Computed values

orthorhombic HfSnS₄ (Cmmm) by PET-OMat-S (machine-learned potential) => relative energy vs. the R3̄m polymorph -172.3 meV per atom
tetragonal LaOF (P4/nmm) by r2SCAN (remark: doubtful: it includes the strain energy of another functional's geometry) => relative energy vs. the R3̄m polymorph 2.27 meV per atom
orthorhombic ordered Mg₀.₇₅Zn₀.₂₅O (Cmmm) by r2SCAN (remark: doubtful: it includes the strain energy of another functional's geometry) => relative energy vs. the R3̄m polymorph -2.17 meV per atom
Ni3Cu (Cmmm) by BLYP (remark: doubtful: it includes the strain energy of another functional's geometry) => relative energy vs. the R3̄m polymorph 39.94 meV per atom
rhombohedral GeSb₂Te₄ (R3m) by PET-MAD-S 1.6 (machine-learned potential) (remark: doubtful: it includes the strain energy of another functional's geometry) => relative energy vs. the R3̄m polymorph -138.0 meV per atom
P2-type NaCoO₂ by MACE-MPA-0 (machine-learned potential) => relative energy vs. the R3̄m polymorph 0.37 meV per atom
hexagonal ordered Si₀.₅Sn₀.₅ (P6₃mc) by PBEsol (remark: doubtful: it includes the strain energy of another functional's geometry) => relative energy vs. the R3̄m polymorph -71.35 meV per atom
tetragonal ordered Sc₀.₅Ga₀.₅N (I4₁/amd) by PBEsol => relative energy vs. the R3̄m polymorph 19.48 meV per atom
3R graphite (C), C2/m before relaxation by AIREBO (force field) (remark: doubtful: it includes the strain energy of another functional's geometry) => relative energy vs. the R3̄m polymorph 0.02 meV per atom
monoclinic ordered Hf₀.₅Zr₀.₅O₂ (P2₁/c) by SevenNet-0 (machine-learned potential) => relative energy vs. the R3̄m polymorph -41.59 meV per atom
orthorhombic ordered In₀.₅Ga₀.₅N (Pna2₁) by PBEsol (remark: doubtful: it includes the strain energy of another functional's geometry) => relative energy vs. the R3̄m polymorph -305.5 meV per atom
tetragonal TiTaN₂ (I4₁/amd) by PET-OMAD-S (machine-learned potential) => relative energy vs. the R3̄m polymorph -3.92 meV per atom